DFT results

Rb2Se5 in P212121, orthorhombic (with the lattice vectors of Cs2Se5) was studied in HSE06@PBE, where its calculated smallest direct gap equals 1.815 eV.